Computed values

Calculations on rhombohedral AgSn2SeS3 (R-3m) with r²SCAN+rVV10 (remark: metallic, and in good metals electrons carry most of the heat) yield a K/G of 4.47, a longitudinal elastic wave velocity (v_l) of 3.43 km s⁻¹, a transverse sound velocity of 1.43 km s⁻¹, an average elastic wave velocity v_m of 1.61 km s⁻¹, a Debye temperature of 167 K and a κ_min of 0.42 W/mK. Calculations on Ba4Ni3C5 (C2/m) with r2SCAN yield a reflectivity at 450 nm of 32 %, a reflectivity at 550 nm of 34 %, a reflectivity at 633 nm of 35 % and a reflectivity at 650 nm of 35 %. Calculations on orthorhombic K5SbO4Br2 (Amm2) with r²SCAN+rVV10 yield a d_NN(Sb–O) of 1.89 Å, a d_NN(K–O) of 2.67 Å and a d_NN(K–Br) of 3.10 Å. Calculations on orthorhombic Y3Pt (Cmcm) with r2SCAN yield a cell volume per atom of 28 Å³/atom. With HSE06, we obtain for monoclinic CaLa3Fe4O12 (Pm) a calculated bandgap energy of 0.0 eV. Calculations on tetragonal TlPb2Ta3O10 (P4/mmm) with r²SCAN+SOC yield a SOC-induced valence-band spin splitting of 0.00 meV, a valence-band spin-splitting strength α_v of 0.00 eV Å, a SOC-induced conduction-band spin splitting of 0.00 meV and a linear spin-splitting coefficient of the conduction band of 0.00 eV Å. Calculations on monoclinic Mg(H2SO4)2(HSO4)2 (P21/c) with r²SCAN+rVV10 yield an electron band mass of 0.55 m_e. Calculations on triclinic MgMn4Si8O22 (P1) with r²SCAN+U yield a Mn 3d PDOS per atom integrated over occupied states of 5.0, an occupied Mn 3d band centre relative to the VBM of -3.52 eV, a Si 3p PDOS per atom integrated over occupied states of 0.9, an occupied Si 3p band centre relative to the VBM of -6.31 eV, an O 2p PDOS per atom integrated over occupied states of 5.2 and an occupied O 2p band centre relative to the VBM of -4.54 eV. Calculations on monoclinic KZnVCl6 (C2/c) with r²SCAN+U+rVV10 yield a mean atoms-in-molecules (AIM) charge on K of 0.88 e, a mean atoms-in-molecules (AIM) charge on Zn of 1.24 e, a mean atoms-in-molecules (AIM) charge on V of 1.80 e and a mean atoms-in-molecules (AIM) charge on Cl of -0.65 e. With r²SCAN+U shifted to the HSE06 gap, we obtain for monoclinic Ba5Cr5O14 (C2/m) a refractive index at 589 nm for light polarized along b of 2.10, a refractive index n at 31° from [100] (λ = 589 nm) of 2.11 and a n(589 nm) at 32° from c of 2.74. With r2SCAN, we obtain for cubic KSbF6 (Ia-3) an electron DOS effective mass of 0.90 m_e, a CB effective density of states at 300 K of 2.2e+19 cm^-3, a spacing of the two lowest CBs of 0.79 eV, a valence-band hole effective mass of 35 m_e, an effective hole mass for density of states calculations of 17 m_e and a N_v at 300 K of 1.7e+21 cm^-3. Calculations on V2Rh3Cu (Cmmm) with r2SCAN yield a plasma frequency ω_p of 2.98 eV, an rms Fermi velocity ⟨v_F²⟩^(1/2) of 2.77 ×10⁵ m/s, a ρλ of 17.5 ×10⁻¹⁶ Ω m², a ħω_p,min of 2.48 eV, a largest principal plasma frequency of 3.27 eV and a resistivity–mean free path product along the best axis of 14.5 ×10⁻¹⁶ Ω m². With r2SCAN, we obtain for cubic La12InSi6 (Im-3) an unscreened free-carrier plasma energy ħω_p of 1.29 eV, a lowest plasmon frequency of 12.31 eV, a quasi-static Q_LSPR (−ε_1/ε_2) at 633 nm of 0.07, a percentage of solar radiation absorbed by an opaque slab of 44 %, a T_lum (film thickness 10 nm) of 25 % and an average interband ε₂ between 800 and 2500 nm of 35. Calculations on MgCrF5 (Immm) with r²SCAN+U yield a ΔH_f of -3.3 eV/atom. With r2SCAN, we obtain for monoclinic PdPt4B (C2/c) an unscreened free-carrier plasma energy ħω_p of 4.82 eV, a minimum principal-axis bare plasma energy ħω_p,min of 4.37 eV, a quasi-static Q_LSPR (−ε_1/ε_2) at 633 nm of 0.69, a percentage of solar radiation absorbed by an opaque slab of 30 %, a T_lum (film thickness 10 nm) of 27 % and a spectral width of the hyperbolic regime of 0.00 eV. With r²SCAN+rVV10, we obtain for monoclinic KLaSnSe4 (P21) an EFG tensor eigenvalue V_zz for K of 0.64 ×10²¹ V/m², a quadrupole asymmetry parameter for potassium of 0.24, a magnitude of the K quadrupole coupling constant of 0.928 MHz, a highest ν_NQR(K) of 0.468 MHz, an EFG tensor eigenvalue V_zz for La of -6.29 ×10²¹ V/m² and a quadrupole asymmetry parameter for lanthanum of 0.26.